| compound | space group | case | method | density of states within about 0.4 eV of the Fermi energy [states/eV per atom] |
|---|---|---|---|---|
| AlCaGa$_2$InIr | #51 | Zr-for-Ca substitution (Zr$_{\mathrm{Ca}}$), on 1 of 4 sublattice sites | hybrid DFT (HSE06) | 0.173 |
| AlCu$_6$Ni | #123 | Pt-for-Cu substitution (Pt$_{\mathrm{Cu}}$) (next to 2 Al, 8 Cu and 2 Ni), on 1 of 24 sublattice sites | SG4 | 0.385 |